1. amorphous InGaZnO4 (cooled at 270 K/ps), O atom (bonded to 1 In and 2 Ga; 2.77 Å from the defect) at an O vacancy (charge 0; the missing O was bonded to 1 In, 1 Ga and 2 Zn; nearest metals Ga at 1.5 Å, In at 1.9 Å, Zn at 2.2 Å, Zn at 2.5 Å and In at 3.5 Å): HSE06 on r2SCAN geometries (remark: such values missed their lab check; a learned potential made the glass) quadrupole coupling C_Q of ¹⁷O 6.32 MHz